| formula | symmetry | theory | remark | result |
|---|---|---|---|---|
| C$_{4}$H$_{16}$In$_{2}$N$_{2}$S$_{7}$Sb$_{2}$ | C2/c, monoclinic | r2SCAN+rVV10 | - | slope of E$_{g}$ versus pressure -77.0 meV/GPa; calculated volume deformation potential of the band gap a$_{V}$ 1.21 eV; calculated a$_{V}$ (lowest direct gap) 1.13 eV; bulk modulus of elasticity 15.7 GPa |
| intermetallic HfTaAu | P4/nmm, tetragonal | DFT (r2SCAN) | - | elastic shear modulus 67.3 GPa; modulus of elasticity in tension 178 GPa; negative ratio of transverse to axial strain 0.32; density 16.3 g/cm³; bulk modulus of elasticity 166 GPa; universal anisotropy index (5G_V/G$_{R}$ + K$_{V}$/K$_{R}$ − 6) 0.42 |
| actinium copper aluminum oxide (Ac$_{3}$Cu$_{2}$AlO$_{9}$) | P$\bar{3}$m1, trigonal | hybrid DFT (HSE06) | - | magnitude of the largest Cu magnetic moment within atomic spheres 1.03 Bohr magnetons; magnitude of the largest O magnetic moment within atomic spheres 0.11 Bohr magnetons |
| YPt7 | Fm-3m | DFT (r2SCAN) | metallic, and in good metals electrons carry most of the heat | bulk modulus divided by modulus of rigidity 3.72; speed of longitudinal sound waves 4.02 km s⁻¹; sound velocity v$_{T}$ (shear mode) 1.79 km s⁻¹; mean acoustic wave velocity 2.02 km s⁻¹; Debye characteristic temperature 238 K; minimum lattice thermal conductivity 0.66 W/m·K |
| Cu$_{2}$O$_{5}$Se | C2/c, monoclinic | DFT (r2SCAN) | - | valence-band hole effective mass at an angle of 10° to a 2.9 m_e; b-axis hole effective mass 3.0 m_e; hole eff. mass (10° from ab-plane normal) 4.7 m_e |
| ClCoMoO$_{4}$ | P4/nmm, tetragonal | r2SCAN+U+rVV10 shifted to the HSE06 gap | - | refractive index perpendicular to the c axis at 589 nm 2.20; refractive index for 589 nm light polarised parallel to the c-axis 2.36 |
| C$_{8}$H$_{16}$ | P2$_{1}$/c, monoclinic | r2SCAN+rVV10 shifted to the HSE06 gap | - | refractive index in the long-wavelength limit 1.60; high-frequency relative permittivity 2.55; real refractive index (589 nm) 1.61; static electronic birefringence 0.016; optical birefringence at 589 nm 0.017; ν$_{d}$ 68 |
| FrCr(SeO$_4$)$_2$ | R-3 | r2SCAN+U | - | magnetic moment 0.25 μB/atom |
| chromium titanium telluride (Cr$_{2}$TiTe$_{4}$) | Cm, monoclinic | DFT (r2SCAN) | - | average Bader charge of Cr 0.96 e; average Bader charge of Ti 1.43 e; average Bader charge of Te -0.84 e |
| CaSe$_{3}$Si | P2$_{1}$/c, monoclinic | r2SCAN+rVV10 | - | mean atomic volume 28.0 A^3/atom |
| yttrium copper telluride (Y$_{5}$Cu$_{2}$Te$_{2}$) | Cmce, orthorhombic | r2SCAN+rVV10 | - | average Bader charge of Y 1.51 e; average Bader charge of Cu -2.19 e; average Bader charge of Te -1.59 e |
| Br$_{4}$Cl$_{2}$Cs$_{2}$Mo | C2/m, monoclinic | r2SCAN+U+rVV10 shifted to the HSE06 gap | - | calculated absorption threshold measured from the band-gap energy 0.13 eV; photon energy hν at the 10 per micron onset of direct absorption 3.88 eV; α at 589 nm (direct transitions only) 4.8 per μm; ideal PCE at 0.5 μm absorber thickness (direct transitions only) 27.9 % |